Computed values

NbSSe (P6₃mc) | r2SCAN+rVV10 | band gap pressure coefficient: -27.7 meV/GPa | calculated ∂Eg/∂(ln V): 0.97 eV | calculated V(∂Eg^dir/∂V): 0.46 eV | slope of ln(magnetic moment) vs. ln(volume): 0.90 | bulk modulus of elasticity: 35.1 GPa
Ba₂Cu₂LaO₈Ta (P4/mmm) | r2SCAN | band gap pressure coefficient: 6.3 meV/GPa | calculated ∂Eg/∂(ln V): -0.84 eV | calculated V(∂Eg^dir/∂V): 0.48 eV | slope of ln(magnetic moment) vs. ln(volume): 0.11 | bulk modulus of elasticity: 132 GPa
AuInSe₂ (P4̄2₁m) | r2SCAN+rVV10 | band gap pressure coefficient: -36.7 meV/GPa | calculated ∂Eg/∂(ln V): 1.09 eV | calculated V(∂Eg^dir/∂V): -0.11 eV | bulk modulus of elasticity: 29.7 GPa
NbO₆TaV (P3̄1c) | r2SCAN+U | band gap pressure coefficient: -4.6 meV/GPa | calculated ∂Eg/∂(ln V): 1.01 eV | calculated V(∂Eg^dir/∂V): 1.29 eV | slope of ln(magnetic moment) vs. ln(volume): 0.37 | bulk modulus of elasticity: 220 GPa
CdKN₃O₆ (R3) | r2SCAN | band gap pressure coefficient: -50.4 meV/GPa | calculated ∂Eg/∂(ln V): 1.78 eV | calculated V(∂Eg^dir/∂V): 1.77 eV | bulk modulus of elasticity: 35.3 GPa
ZnMnIn2F6 (Fm-3m) | r2SCAN+U | band gap pressure coefficient: -18.4 meV/GPa | calculated ∂Eg/∂(ln V): 1.47 eV | calculated V(∂Eg^dir/∂V): 1.46 eV | slope of ln(magnetic moment) vs. ln(volume): 0.01 | bulk modulus of elasticity: 79.6 GPa
MnThSe3 (Cmcm) | r2SCAN | band gap pressure coefficient: -32.3 meV/GPa | calculated ∂Eg/∂(ln V): 2.21 eV | calculated V(∂Eg^dir/∂V): 3.17 eV | slope of ln(magnetic moment) vs. ln(volume): 0.22 | bulk modulus of elasticity: 68.5 GPa
C6H16Cl2N2Pd (Cc) | r2SCAN+rVV10 | band gap pressure coefficient: 12.3 meV/GPa | calculated ∂Eg/∂(ln V): -0.17 eV | calculated V(∂Eg^dir/∂V): -0.25 eV | bulk modulus of elasticity: 13.8 GPa
trigonal Ge₂Sb₂Te₅ | r2SCAN+rVV10 | band gap pressure coefficient: -167 meV/GPa | calculated ∂Eg/∂(ln V): 5.86 eV | calculated V(∂Eg^dir/∂V): 7.07 eV | bulk modulus of elasticity: 35.1 GPa [experiment: bulk modulus = 44 GPa (trigonal, Birch-Murnaghan fit)]
As₂CdO₇Sr (P1̄) | r2SCAN | band gap pressure coefficient: 31.9 meV/GPa | calculated ∂Eg/∂(ln V): -2.37 eV | calculated V(∂Eg^dir/∂V): -2.68 eV | bulk modulus of elasticity: 74.1 GPa
MgSO4·5H2O (P-1) | r2SCAN+rVV10 | band gap pressure coefficient: 138 meV/GPa | calculated ∂Eg/∂(ln V): -3.18 eV | calculated V(∂Eg^dir/∂V): -3.18 eV | bulk modulus of elasticity: 23.0 GPa
KGe3As3 (Pnma) | r2SCAN+rVV10 | band gap pressure coefficient: -325 meV/GPa | calculated ∂Eg/∂(ln V): 5.01 eV | calculated V(∂Eg^dir/∂V): 4.13 eV | bulk modulus of elasticity: 15.4 GPa
Cl₆Cs₃Rb₂Tl (C2/m) | r2SCAN+rVV10 | band gap pressure coefficient: -45.1 meV/GPa | calculated ∂Eg/∂(ln V): 0.82 eV | calculated V(∂Eg^dir/∂V): 0.57 eV | bulk modulus of elasticity: 18.2 GPa
CuSO₄·H₂O (P1̄) | r2SCAN | band gap pressure coefficient: -50.1 meV/GPa | calculated ∂Eg/∂(ln V): 2.13 eV | calculated V(∂Eg^dir/∂V): 2.12 eV | slope of ln(magnetic moment) vs. ln(volume): 0.05 | bulk modulus of elasticity: 42.4 GPa
C₄H₇NO₆P₂S₂ (P1̄) | r2SCAN+rVV10 | band gap pressure coefficient: -103 meV/GPa | calculated ∂Eg/∂(ln V): 2.55 eV | calculated V(∂Eg^dir/∂V): 1.79 eV | bulk modulus of elasticity: 24.7 GPa
Sr3CuNb2O9 (C2/m) | r2SCAN | band gap pressure coefficient: -31.7 meV/GPa | calculated ∂Eg/∂(ln V): 4.41 eV | calculated V(∂Eg^dir/∂V): 4.54 eV | slope of ln(magnetic moment) vs. ln(volume): 0.09 | bulk modulus of elasticity: 139 GPa
Be₂F₅Tl (C2/c) | r2SCAN | band gap pressure coefficient: -104 meV/GPa | calculated ∂Eg/∂(ln V): 2.37 eV | calculated V(∂Eg^dir/∂V): 0.34 eV | bulk modulus of elasticity: 22.7 GPa
Au₂P₂Se₆Tl₂ (C2/m) | r2SCAN+rVV10 | band gap pressure coefficient: -67.1 meV/GPa | calculated ∂Eg/∂(ln V): 1.91 eV | calculated V(∂Eg^dir/∂V): 0.82 eV | bulk modulus of elasticity: 28.5 GPa
CaMg2Ga2N4 (Cm) | r2SCAN | band gap pressure coefficient: 41.6 meV/GPa | calculated ∂Eg/∂(ln V): -5.36 eV | calculated V(∂Eg^dir/∂V): -5.56 eV | bulk modulus of elasticity: 129 GPa
Mo₂O₄Zn (Fd3̄m) | r2SCAN+U | band gap pressure coefficient: 21.3 meV/GPa | calculated ∂Eg/∂(ln V): -3.60 eV | calculated V(∂Eg^dir/∂V): -3.52 eV | slope of ln(magnetic moment) vs. ln(volume): 0.39 | bulk modulus of elasticity: 169 GPa
ZnN2H4Te (P21) | r2SCAN+rVV10 | band gap pressure coefficient: 151 meV/GPa | calculated ∂Eg/∂(ln V): -3.35 eV | calculated V(∂Eg^dir/∂V): -3.35 eV | bulk modulus of elasticity: 22.2 GPa
Pr₂(C₂O₄)(HPO₃)₂·4H₂O (P1̄) | r2SCAN (remark: 4f levels left out) | band gap pressure coefficient: 8.2 meV/GPa | calculated ∂Eg/∂(ln V): -0.25 eV | calculated V(∂Eg^dir/∂V): 0.26 eV | bulk modulus of elasticity: 30.5 GPa
C₆H₁₄O₆ (P2₁) | r2SCAN+rVV10 | band gap pressure coefficient: 119 meV/GPa | calculated ∂Eg/∂(ln V): -2.68 eV | calculated V(∂Eg^dir/∂V): -3.60 eV | bulk modulus of elasticity: 22.5 GPa
P₄V (C2/c) | r2SCAN | band gap pressure coefficient: -62.8 meV/GPa | calculated ∂Eg/∂(ln V): 4.92 eV | calculated V(∂Eg^dir/∂V): 3.18 eV | slope of ln(magnetic moment) vs. ln(volume): 2.24 | bulk modulus of elasticity: 78.2 GPa
BrInSb₂Se₄ (C2/m) | r2SCAN+rVV10 | band gap pressure coefficient: -31.7 meV/GPa | calculated ∂Eg/∂(ln V): 0.93 eV | calculated V(∂Eg^dir/∂V): 0.53 eV | bulk modulus of elasticity: 29.3 GPa
CsLuP₂Se₇ (C2) | r2SCAN+rVV10 | band gap pressure coefficient: -44.1 meV/GPa | calculated ∂Eg/∂(ln V): 0.76 eV | calculated V(∂Eg^dir/∂V): 0.76 eV | bulk modulus of elasticity: 17.2 GPa
GePtTe (P2₁3) | r2SCAN | band gap pressure coefficient: 14.9 meV/GPa | calculated ∂Eg/∂(ln V): -1.80 eV | calculated V(∂Eg^dir/∂V): -1.80 eV | bulk modulus of elasticity: 121 GPa
AsCoV (Pnma) | r2SCAN | band gap pressure coefficient: -0.5 meV/GPa | calculated ∂Eg/∂(ln V): 0.09 eV | calculated V(∂Eg^dir/∂V): 0.95 eV | slope of ln(magnetic moment) vs. ln(volume): 2.23 | bulk modulus of elasticity: 170 GPa
C₆H₁₆F₄N₂Si (P2₁) | r2SCAN+rVV10 | band gap pressure coefficient: 188 meV/GPa | calculated ∂Eg/∂(ln V): -2.82 eV | calculated V(∂Eg^dir/∂V): -3.34 eV | bulk modulus of elasticity: 15.0 GPa
PdS₂Sr (Cmcm) | r2SCAN | band gap pressure coefficient: -105 meV/GPa | calculated ∂Eg/∂(ln V): 4.80 eV | calculated V(∂Eg^dir/∂V): 4.78 eV | bulk modulus of elasticity: 45.9 GPa
O₄PdTe (Pbcn) | r2SCAN | band gap pressure coefficient: -0.1 meV/GPa | calculated ∂Eg/∂(ln V): 0.01 eV | calculated V(∂Eg^dir/∂V): 0.42 eV | slope of ln(magnetic moment) vs. ln(volume): 0.21 | bulk modulus of elasticity: 164 GPa
C₈H₆N₂O₂ (P1̄) | r2SCAN+rVV10 | band gap pressure coefficient: -113 meV/GPa | calculated ∂Eg/∂(ln V): 1.52 eV | calculated V(∂Eg^dir/∂V): 1.57 eV | bulk modulus of elasticity: 13.4 GPa